Calculated properties

Bi$_{2}$Mn$_{4}$Se$_{7}$ [R3m, no. 160]; r2SCAN+rVV10; proportion of selenium p states at the valence band edge: 73 %
Mn$_{2}$SnSe$_{4}$ [Cmmm, no. 65]; r2SCAN meta-GGA; proportion of selenium p states at the valence band edge: 75 %